Computed values

At the hybrid DFT (HSE06) level, K2CuGaP2 (Pnma) shows a calculated least direct gap of 0.74 eV.